Simulation summary

Crystal  Space group  System  Theory  Net spin moment of the cell [μB]  Largest spin moment on one atom [μB]
Cl6 Li1 Na2 Tl1  #146  neutral vacant chlorine site (Va_Cl) (site 1 of 2), periodic cell with 40 atoms  PBEsol  1  0.257
SrAl2Te4  I422  neutral Al vacancy, 28-atom cell  r2SCAN  0.998  0.213